SCAN+rVV10 run on TiV4Cr(010) slab in C2/m, No. 12, 10.4-Å-thick slab finished: work function φ = 4.74 eV
r²SCAN run on PdNi4In in F-43m, Ga substituting for In, 1 in 4 finished: DOS near EF (about ±0.4 eV) = 1.050 states/eV per atom
GGA-PBEsol run on Ca3Mg2Ga in C2/m, No. 12, Cd substituting for Ga, 1 out of 6 finished: DOS near EF (about ±0.4 eV) = 0.713 states/eV per atom
N12 run on Mg2CdHgSe4(11-20) slab in P3m1, No. 156, 6.4-Å-thick slab finished: calculated minimum direct band gap = 1.875 eV
optB88-vdW run on MgSc5Ir4 in P4/mmm, No. 123 finished: DOS near EF (about ±0.2 eV) = 0.352 states/eV per atom
GGA-PBEsol run on Ga3Bi in P4mm, No. 99 finished: DOS near EF (about ±0.4 eV) = 0.448 states/eV per atom
GGA-PBEsol run on CaMnCl4, isolated sheet finished: maximum spin magnetic moment on a single atom = 4.458 μB
HSE run on Nb2RhCo2(100) slab in P4/mbm, No. 127, 10.1-Å-thick slab finished: DOS near EF (about ±0.2 eV) = 0.565 states/eV per atom
DFT-LDA run on WNi2Cu in P4/mmm finished: formation energy = -0.02 eV/atom
HSE run on Pd2Ag7(0001) slab in P-31m, No. 162, 13.9-Å-thick slab finished: calculated band gap Eg = 0.00 eV
HSE run on SrAu3Ge in C2/m, No. 12, neutral Ge vacancy defect, 30-atom host supercell, chemical potentials taken from the elemental phases (remark: doubtful: it includes the strain energy of another functional's geometry) finished: E_form = 1.43 eV
GGA-PBEsol run on In6GaTe4Se3 in Cm, S substituting for Se (site 3 of 3), 1 in 9 finished: DOS near EF (about ±0.4 eV) = 0.416 states/eV per atom
r²SCAN run on MgIrP in P21/c, No. 14, Pt substituting for Ir, 12.5% Pt-doped finished: unit cell dimension a = 5.335 angstrom, unit cell dimension b = 5.174 angstrom, cell parameter along the c axis = 7.545 angstrom, mean distance between the dopant and its 3 nearest neighbours = 2.366 angstrom, lattice volume change on a per-atom basis = 0.437 %
SevenNet-0 (machine-learned potential) run on Au7In2Ga2 in C2/m, No. 12 finished: formation energy = -0.17 eV/atom
GGA-PBEsol run on In2Te, (110)-cut slab, thickness of about 12 Å, with substitution of the outermost In by Ag finished: DOS near EF (about ±0.2 eV) = 0.184 states/eV per atom
r2SCAN+SOC run on BaRh2Zn in R-3m, Ag substituting for Rh, 12.5% Ag finished: DOS near EF (about ±0.4 eV) = 0.540 states/eV per atom